r2SCAN+D3(BJ) run on PtSSe [P21/m] finished: formation energy = -0.47 eV/atom
r2SCAN meta-GGA run on Zn2Ag4Si2S7O [No. 1] finished: volume = 20.1 Å³/atom
AM05 run on CaSrN [No. 10], (110) slab, slab thickness = 9.5 Å finished: work function = 0.74 eV
r2SCAN meta-GGA run on ordered PtPdSe2Te0.5S1.5, two-dimensional (2D) nanosheet finished: mean distance to the nearest neighbour = 2.326 Å, height between the outermost atoms = 1.886 Å, lattice constant a = 8.041 Å, lattice constant b = 8.084 Å, mean distance from S to its 3 nearest neighbours = 2.308 Å, mean distance from Te to its 3 nearest neighbours = 2.569 Å
r2SCAN meta-GGA run on ordered Ba0.5Ca0.5RuO3 [No. 225] finished: calculated band gap = 0.00 eV
DFT (PBE) run on Hf2S [No. 194], Zr_Hf center, 6.25% Zr doping, -0.8% biaxial strain in the (0001) plane finished: density of states within about 0.4 eV of the Fermi level = 0.446 states/eV per atom
r2SCAN meta-GGA run on NaCl-type GdS, (110) slab, slab thickness = 3.9 Å (remark: not the ground state) finished: net magnetic moment = 3.95 μB/atom
r2SCANh run on ordered TiPtGe0.5Si0.5 [No. 160] finished: calculated smallest direct gap = 2.018 eV